Calculated properties

Compound & Case & Functional & Remark & Average initial-state O 1s core-level binding energy shift relative to the same atoms in the defect-free structure [eV] \\
\hline
non-crystalline Ga-Zn oxide of metal composition Ga:Zn = 1:2 & 16 O atoms (those within 4 Å of the defect) at an O vacancy with one H 2.1 Å away (charge +1; as H on metal; the missing O was bonded to 3 Ga; the metals nearest to the vacant site are Ga at 1.9 Å, Ga at 2.2 Å, Ga at 2.4 Å, Zn at 2.6 Å and Zn at 2.7 Å) & r²SCAN & not checked against measurements; a learned potential made the glass; without the cell's charged background, about 0.2 eV higher per unit of positive charge & 0.13 \\
non-crystalline Ga-Zn oxide of metal composition Ga:Zn = 1:5 & 9 O atoms (those within 4 Å of the defect) at an O vacancy (charge +2; the missing O was bonded to 5 Zn; nearest metals Zn at 2.3 Å, Zn at 2.3 Å, Zn at 2.4 Å, Zn at 2.6 Å and Zn at 2.7 Å) & r²SCAN & not checked against measurements; a learned potential made the glass; includes a lasting rearrangement of the glass; without the cell's charged background, about 0.2 eV higher per unit of positive charge & 0.25 \\
amorphous oxide with a metal composition of In:Ga:Zn = 2:3:1 & 12 O atoms (those within 4 Å of the defect) at interstitial H (charge -1; as H on metal; nearest metals Zn at 1.6 Å, Zn at 1.8 Å, In at 2.6 Å, Ga at 3.1 Å and Ga at 3.4 Å) & r²SCAN & not checked against measurements; a learned potential made the glass; usually not the lowest form at this charge; includes a lasting rearrangement of the glass; without the cell's charged background, about 0.2 eV higher per unit of positive charge & -0.04 \\
non-crystalline In-Ga oxide of metal composition In:Ga = 3:1 & 11 O atoms (those within 4 Å of the defect) at interstitial H (charge -1; as H on metal; nearest metals In at 1.8 Å, In at 2.3 Å, Ga at 2.4 Å, Ga at 2.6 Å and Ga at 2.9 Å) & r²SCAN & not checked against measurements; a learned potential made the glass; it may ionize in a larger cell; usually not the lowest form at this charge; without the cell's charged background, about 0.2 eV higher per unit of positive charge & -0.13 \\
amorphous In-Ga oxide (In:Ga = 1:1) & 12 non-hydroxyl O atoms (those within 4 Å of the defect) at interstitial H (charge -1; as a hydroxyl; nearest metals Ga at 2.3 Å, In at 2.6 Å, In at 2.7 Å, Ga at 2.7 Å and Ga at 2.7 Å) & r²SCAN & not checked against measurements; a learned potential made the glass; metals trap two of the electrons, and in HSE06 such forms are almost never as stable as charge +1; includes a lasting rearrangement of the glass; without the cell's charged background, about 0.2 eV higher per unit of positive charge & 0.02 \\
amorphous In-Ga-Zn oxide (In:Ga:Zn = 5:1:3) & 16 O atoms (those within 4 Å of the defect) at an O vacancy holding one H (charge -1; as H on metal; the missing O was bonded to 2 In and 2 Zn; nearest metals In at 1.7 Å, In at 2.0 Å, Zn at 2.3 Å, Zn at 2.9 Å and Ga at 3.6 Å) & r²SCAN & not checked against measurements; a learned potential made the glass; it may ionize in a larger cell; metals trap two of the electrons, and in HSE06 such forms are almost never as stable as charge +1; without the cell's charged background, about 0.2 eV higher per unit of positive charge & -0.06 \\
non-crystalline In-Zn oxide of metal composition In:Zn = 2:1 & 11 O atoms (those within 4 Å of the defect) at an O vacancy (charge 0; the missing O was bonded to 3 In; nearest metals In at 1.6 Å, In at 2.0 Å, In at 2.4 Å, Zn at 3.1 Å and In at 3.5 Å) & r²SCAN & not checked against measurements; a learned potential made the glass & 0.23 \\
non-crystalline In-Ga oxide of metal composition In:Ga = 2:1 & 14 O atoms (those within 4 Å of the defect) at an O vacancy (charge 0; the missing O was bonded to 1 In and 2 Ga; nearest metals Ga at 1.5 Å, In at 2.1 Å, Ga at 2.1 Å, In at 3.0 Å and In at 3.5 Å) & r²SCAN & not checked against measurements; a learned potential made the glass & 0.07 \\
non-crystalline Ga-Zn oxide of metal composition Ga:Zn = 5:1 & 11 O atoms (those within 4 Å of the defect) at an O vacancy holding one H (charge -1; as H on metal; the missing O was bonded to 3 Ga; nearest metals Ga at 1.8 Å, Ga at 1.8 Å, Ga at 2.5 Å, Ga at 3.4 Å and Ga at 3.7 Å) & r²SCAN & not checked against measurements; a learned potential made the glass; metals trap two of the electrons; without the cell's charged background, about 0.2 eV higher per unit of positive charge & -0.05 \\
amorphous In-Ga-Zn oxide (In:Ga:Zn = 10:1:1) & 14 O atoms (those within 4 Å of the defect) at an O vacancy holding one H (charge +1; as H on metal; the missing O was bonded to 4 In; nearest metals In at 2.0 Å, In at 2.5 Å, In at 2.6 Å, In at 3.4 Å and In at 4.2 Å) & r²SCAN & not checked against measurements; a learned potential made the glass; without the cell's charged background, about 0.2 eV higher per unit of positive charge & -0.05 \\
amorphous InGaZnO4 & 11 O atoms (those within 4 Å of the defect) at interstitial H (charge -1; as H on metal; nearest metals Zn at 1.6 Å, In at 1.9 Å, Zn at 2.5 Å, Ga at 3.5 Å and Ga at 3.5 Å) & r²SCAN & not checked against measurements; a learned potential made the glass; usually not the lowest form at this charge; without the cell's charged background, about 0.2 eV higher per unit of positive charge & -0.22 \\
non-crystalline In-Ga oxide of metal composition In:Ga = 1:5 & 12 O atoms (those within 4 Å of the defect) at interstitial H (charge -1; as H on metal; nearest metals Ga at 1.5 Å, In at 2.2 Å, Ga at 2.7 Å, Ga at 3.1 Å and Ga at 3.2 Å) & r²SCAN & not checked against measurements; a learned potential made the glass; usually not the lowest form at this charge; without the cell's charged background, about 0.2 eV higher per unit of positive charge & -0.17 \\
amorphous In-Ga-Zn oxide (In:Ga:Zn = 3:2:1) & 12 non-hydroxyl O atoms (those within 4 Å of the defect) at interstitial H (charge -1; as a hydroxyl; nearest metals Ga at 2.4 Å, Ga at 2.5 Å, In at 2.6 Å, In at 2.9 Å and Ga at 3.3 Å) & r²SCAN & not checked against measurements; a learned potential made the glass; metals trap two of the electrons, and in HSE06 such forms are almost never as stable as charge +1; without the cell's charged background, about 0.2 eV higher per unit of positive charge & 0.16 \\